Computed values

Task: estimate the vdW-DF3-opt1 result for Sc<sub>2</sub>PSe in Pmmn, no. 59 (remark: doubtful: it includes the strain energy of another functional's geometry).
Answer: ΔE<sub>f</sub> -1.7 eV per atom

Q: What does DFT (LDA) give for Mn<sub>4</sub>GaAl in Cmmm, no. 65 (remark: doubtful: it includes the strain energy of another functional's geometry)?
A: The ΔE<sub>f</sub> is -0.2 eV per atom.

Task: estimate the HSE06+D3 result for InGaTe<sub>2</sub> in P3m1, no. 156.
Answer: theoretical direct band gap 0.981 eV, Voigt–Reuss–Hill shear modulus 11.71 GPa, VRH-averaged elastic modulus E 14.04 GPa, elastic stiffness constant C<sub>11</sub> 33.97 GPa, elastic stiffness constant C<sub>12</sub> -12.64 GPa and elastic stiffness constant C<sub>13</sub> -8.09 GPa

Task: estimate the r²SCAN+D3(BJ) result for BiS in P-3m1.
Answer: ΔE<sub>f</sub> -0.4 eV per atom

Q: What does DFT-PBEsol give for Mg<sub>2</sub>AgF<sub>5</sub> in Cmcm, no. 63 ((001) in-plane biaxial strain of -2%)?
A: The E<sub>strained</sub> − E<sub>unstrained</sub> is 4.147 meV atom⁻¹ and the mean in-plane stress σ<sub>∥</sub> (positive = tensile) is -2.699 GPa.

Q: What does WC give for Hf<sub>2</sub>Zr<sub>4</sub>RuSn<sub>2</sub> in Amm2, no. 38?
A: The density of electronic states g(E) within roughly 0.2 eV on either side of the Fermi level is 1.041 states/eV per atom.

Q: What does TPSS give for Hf<sub>2</sub>Zr<sub>3</sub>N<sub>4</sub> in P-3m1, no. 164?
A: The ΔE<sub>f</sub> is -1.7 eV per atom.

Task: estimate the DFT-r2SCAN result for GaAl<sub>5</sub>P<sub>5</sub>As in P3m1, no. 156 ((0001) in-plane biaxial strain of -2.4%).
Answer: theoretical direct band gap 2.464 eV

Q: What does MACE-MPA-0 (machine-learned potential) give for Sc3Mn2Pd in P4/mmm?
A: The ΔE<sub>f</sub> is -0.3 eV per atom.

Q: What does DFT-PBEsol give for YTi2S4I in P4/mmm (-3% biaxial strain in the (001) plane)?
A: The mean atomic volume is 24 A^3/atom.

Q: What does PET-OMAD-S (machine-learned potential) give for Cu2HgSnSTe3 in Cm (+1% uniaxial strain along [010])?
A: The E<sub>strained</sub> − E<sub>unstrained</sub> is 0.452 meV atom⁻¹ and the uniaxial stress σ (positive in tension) is 0.537 GPa.

Task: estimate the DFT-r2SCAN result for Sn<sub>2</sub>FeTe<sub>2</sub>F<sub>2</sub> in P-4m2, no. 115.
Answer: mean atomic volume 23 A^3/atom

Q: What does DFT-HSE06 give for Hf<sub>8</sub>Ru<sub>3</sub>Au in P4/mmm, no. 123?
A: The density of electronic states g(E) within roughly 0.4 eV on either side of the Fermi level is 0.606 states/eV per atom, the Voigt–Reuss–Hill shear modulus is 84.60 GPa, the VRH-averaged elastic modulus E is 214.0 GPa, the elastic stiffness constant C<sub>11</sub> is 306.0 GPa, the elastic stiffness constant C<sub>13</sub> is 99.29 GPa and the elastic stiffness constant C<sub>33</sub> is 235.3 GPa.

Task: estimate the HISS result for HgTe in P6<sub>3</sub>/mmc, no. 194 (P = 1 GPa) (remark: doubtful: it relaxed to a cell whose proportions differ from the given one's by over 8%).
Answer: theoretical E<sub>gap</sub> 0.0 eV
In the lab, HgTe (zincblende, F-43m) at ambient pressure shows a band gap of 0.0 eV (298 K, zero-gap, direct).

Q: What does DFT-HSE06 give for Ti<sub>4</sub>CoCu<sub>8</sub>Al<sub>3</sub> in P4/mmm, no. 123 (P = 12 GPa) (remark: doubtful: the cell isn't fully relaxed)?
A: The density of electronic states g(E) within roughly 0.4 eV on either side of the Fermi level is 0.385 states/eV per atom, the spin polarisation near the Fermi level is 6.70 % and the maximum spin magnetic moment on a single atom is 2.244 μ_B.

Q: What does TASK give for N in P63/mmc (+1% biaxial strain in the (0001) plane) (remark: doubtful)?
A: The orientationally averaged effective hole mass (harmonic average) is 3.431 m₀.

Q: What does DFT-r2SCAN give for In8AlGaP6Sb4 in C2?
A: The cell length a is 6.076 Å, the unit-cell parameter b is 30.43 Å, the cell length c is 6.075 Å, the mass density is 4.992 g/cm3, the average nearest-neighbour interatomic distance is 2.601 Å and the cell angle beta (conventional cell) is 90.32 degrees.

Task: estimate the DFT-PBEsol result for DyTlSe<sub>2</sub> in R-3m, no. 166.
Answer: magnetic moment 1.2 Bohr magnetons per atom

Q: What does HSE06+D3 give for C<sub>4</sub>H<sub>6</sub>N<sub>6</sub>O<sub>3</sub> in C2/c, no. 15?
A: The theoretical direct band gap is 3.450 eV.

Q: What does SCAN+rVV10 give for W<sub>2</sub>Se<sub>3</sub>Te in P-6m2, no. 187?
A: The average electron effective mass is 0.43 m₀.

Q: What does DFT-PBEsol give for RbTe in Pbam, no. 55 (remark: without LO-TO splitting)?
A: The top zone-centre optical mode is 157 1/cm.

Task: estimate the DFT-PBEsol result for Co<sub>2</sub>FeNiS<sub>6</sub> in R3, no. 146 (uniaxial strain ∥ [0001]: -0.75%).
Answer: cell length a 5.646 Å, cell length c 14.69 Å, mass density 5.216 g/cm3, average nearest-neighbour interatomic distance 2.183 Å, minimum distance from Co to its nearest neighbors 2.175 Å and longest Co–neighbour distance in the first coordination sphere 2.270 Å

Q: What does SCAN0 give for NiAg2Mn2O6 in R3?
A: The magnetic moment is 0.2 Bohr magnetons per atom.

Task: estimate the DFT-PBEsol result for an ultrathin sheet of Nb<sub>2</sub>S<sub>3</sub>Te (uniaxially strained by -1.6% along a shortest lattice vector) (remark: doubtful).
Answer: work function Φ 5.7 eV

Task: estimate the SevenNet-0 (machine-learned potential) result for Ca<sub>2</sub>IrO<sub>4</sub> in P4/mmm, no. 123.
Answer: ΔE<sub>f</sub> -1.9 eV per atom

Q: What does DFT (LDA) give for AgGe<sub>2</sub>P<sub>3</sub> in Imm2, no. 44 (remark: without LO-TO splitting)?
A: The top zone-centre optical mode is 398 1/cm.

Task: estimate the MVS result for W<sub>2</sub>V<sub>2</sub>CN<sub>3</sub> in Cmmm, no. 65.
Answer: density of electronic states g(E) within roughly 0.2 eV on either side of the Fermi level 0.693 states/eV per atom

Q: What does DFT-HSE06 give for Cd<sub>2</sub>Si<sub>2</sub>SbPAs<sub>2</sub> in C2, no. 5 (remark: doubtful: it includes the strain energy of another functional's geometry)?
A: The ΔE<sub>f</sub> is -0.1 eV per atom.

Task: estimate the r²SCAN+SOC result for Hf<sub>5</sub>Cd<sub>4</sub>Al in P4/mmm, no. 123.
Answer: ΔE<sub>f</sub> -0.1 eV per atom

Task: estimate the DFT (LDA) result for B6PBi3Sb2 in P3m1 (+2.4% uniaxial strain along [1-100], other dimensions held).
Answer: theoretical E<sub>gap</sub> 0.0 eV

Task: estimate the rev-vdW-DF2 result for C<sub>6</sub>H<sub>16</sub>Al<sub>2</sub>Cl<sub>4</sub>N<sub>2</sub> in P-1, no. 2 (P = 1.5 GPa).
Answer: theoretical E<sub>gap</sub> 5.5 eV

Q: What does DFT-PBEsol give for In<sub>7</sub>PAs<sub>4</sub>Sb<sub>2</sub> in R3m, no. 160 ((10-10) in-plane biaxial strain of +3%)?
A: The mean atomic volume is 31 A^3/atom.